With RPBE//rev-vdW-DF2, we obtain for the reaction Ru(C6H6)(chd)* → Ru(chd)* + C6H6* on Al-terminated RuAl(100) precovered with 1.2 chd per nm² (1.61 nm² cell, chd: 1,3-cyclohexadiene) (remark: DFT didn't follow the whole path; the clean surface's value is doubtful; it binds differently on the clean surface) a TS energy shift, covered minus clean surface, gas-referenced of 0.68 eV. With rev-vdW-DF2, we obtain for outward diffusion of S at the Sc-terminated ScSi(010) surface (axes c < a < b, 1.7 S atoms/nm², from its most stable site up to 2.15 Å deep to that on the surface) (remark: not checked against measurements; run without spin, though it may be magnetic; metastable, as a structure with a displaced host atom lies over 1 eV lower; a whole plane shifted sideways, so it may depend on the slab's size; a lower route may have been missed; the saddle leads to a state with a displaced host atom; not the effective barrier, as the route passes a lower minimum that would trap the atom) an energy of the saddle point relative to the starting site, without zero-point energy of 0.04 eV. Calculations on F at the Ru(0001)/bilayer graphene coincidence interface (1 solute atom/0.82 nm², supercell matching 13:16 surface cells, rotation θ = 13.9°, ε(graphene) = -1%, -1%) with rev-vdW-DF2 (remark: the same calculation in r2SCAN missed its lab check; an idealized interface, with no sites tried inside the graphene) yield a segregation-induced change in the ideal work of separation per solute atom left on the graphene side (Rice-Wang, negative = embrittling) of 0.60 eV. Calculations on an O vacancy near the interface of orthorhombic HfO2(100) on amorphous Al2O3 (1.0 Å into the amorphous Al2O3 from interface 2, at a site bonded to 2 Al + 1 Hf) with HSE06 (remark: one site in one model; this method missed its lab check) yield an E(+1/0) − Ev, orthorhombic HfO2 of 3.80 eV, a (+1/0) transition level below the conduction band minimum of orthorhombic HfO2 of 2.23 eV, a (+1/0) charge transition level above the a-Al2O3 VBM of 3.33 eV and a thermodynamic transition level (+1/0), energy below the conduction band minimum of amorphous Al2O3 of 2.10 eV. With HSE06 ΔSCF on r2SCAN geometries, we obtain for S(N)-Sc(Al) in wurtzite AlN (P63mc) (charge +1, atom: S with 3 Al at 2.20 Å and 1 Sc at 2.42 Å, part of the defect) (remark: such values missed their lab check, which had only other elements) a S 2p core-level binding energy shift relative to substitutional S on the N site in charge state +1 of -0.12 eV. Calculations on Sb at the Σ7 symmetric tilt grain boundary of bcc Mo with boundary plane (321) and tilt axis [-111] (0.93 nm² per solute atom) with PBEsol (remark: only its sign in r2SCAN was checked against measurements) yield a solute-induced change in the work of separation per solute atom in the Rice-Wang model, lowest-energy site on either fracture surface (negative = embrittling) of -2.26 eV. Calculations on a Ga atom (neighbours O at 1.83, 1.88 and 1.88 Å; H at 1.58 Å; nearest metal Zn at 2.99 Å; 1.58 Å from the defect) at interstitial H (charge -1; as H on metal; nearest metals Ga at 1.6 Å, Ga at 2.1 Å, In at 3.1 Å, Ga at 3.3 Å and Ga at 3.4 Å) in amorphous In-Ga-Zn oxide (In:Ga:Zn = 1:4:1) with r2SCAN (remark: not checked against measurements; a learned potential made the glass; usually not the lowest form at this charge; includes a lasting rearrangement of the glass; without the cell's charged background, about 0.2 eV higher per unit of positive charge; with the core hole its sign may differ) yield a Ga 1s binding energy shift without final-state effects, relative to the Ga average in the defect-free film of 0.34 eV and an initial-state gallium 1s core-electron binding energy minus that of the same atom without the defect of -0.02 eV. Calculations on a C atom (in CH3; bonded to 3 H, and to 3 Cu of the surface) of reacted CdMe2 (split into CH3Cd (on Cu) and CH3 (on Cu)) on pristine Cu(111) (surface coverage 1.14 nm⁻²) with r2SCAN ΔSCF on r2SCAN+rVV10 geometries (remark: not checked against measurements; other products may be lower) yield a core-level C 1s binding-energy shift (relative to C bonded to 3 H and Cd in gaseous CdMe2, after adding the adsorbate-free surface's work function) of -0.91 eV, an initial-state part of the C 1s shift (relative to C bonded to 3 H and Cd in gaseous CdMe2, after adding the adsorbate-free surface's work function) of 1.97 eV and a final-state (screening) part of the C 1s shift (relative to C bonded to 3 H and Cd in gaseous CdMe2, after adding the adsorbate-free surface's work function) of -2.88 eV. Calculations on Mg substituting for Rh at the Σ3 (111)[1-10] symmetric tilt grain boundary in RhAl with the CsCl structure (0.61 nm² per solute atom) with r2SCAN (remark: not checked against measurements; the fracture surfaces are metastable) yield a free-surface minus interface segregation energy per solute atom (Rice-Wang, negative = embrittling), with the solute at its as-cleaved surface site of -1.18 eV, a change in work of separation per unit area (solute left in its as-cleaved position) of -0.31 J/m2 and a free-surface segregation energy ΔE_seg^FS in RhAl, relative to the solute on a substitutional bulk site, with the solute where cleavage leaves it (negative = segregation favored) of -2.62 eV. With r2SCAN, we obtain for interstitial oxygen near the interface between amorphous HfO2 and the underlying amorphous In2O3 (1.1 Å into the amorphous In2O3 from interface 2, bonded to 2 In + 1 O at charge +2, bonded to 1 Hf + 3 In at charge -2, Fermi level at the VBM of amorphous In2O3, against O2 molecules) (remark: one site in one model; includes a wider rearrangement of the stack; not converged with the cell's size; not checked against measurements) a formation energy for a defect charge of -2 of 2.84 eV. Calculations on Be(Ga)-V(Sb) in zincblende GaSb (F-43m) (most stable configuration of each charge state) with HSE06 (remark: not checked against measurements) yield a change in defect formation energy at -1.5% volumetric strain under hydrostatic deformation, charge state 0 of -136 meV, a change in defect formation energy at +1.5% volumetric strain under hydrostatic deformation, charge state 0 of 116 meV, an E_f(ε) − E_f(0) for charge state q = 0, biaxial strain ε = -2% in the (001) plane, most favorable orientation of -391 meV, an E_f(ε) − E_f(0) for charge state q = 0, biaxial strain ε = +2% in the (001) plane, most favorable orientation of 84 meV, a change in defect formation energy at -1% strain under uniaxial stress along [110] for charge state 0, most favorable orientation of -155 meV and a change in defect formation energy at +1% strain under uniaxial stress along [110] for charge state 0, most favorable orientation of 4 meV. Calculations on a C atom (bonded to H, 2 C and Co; one of 5 alike) of intact adsorbed CoCp(CO)2 on clean GaAs(110) surface (surface coverage 0.74 nm⁻²) with r2SCAN on r2SCAN+rVV10 geometries (remark: less sure, as electrons probably drifted into a level that the hole pulls down) yield a Bader charge of C with the core hole (hole charge included) of -1.21 e and an increase in the adsorbate's Bader electron population with the core hole (an overestimate of the charge transfer) of 0.28.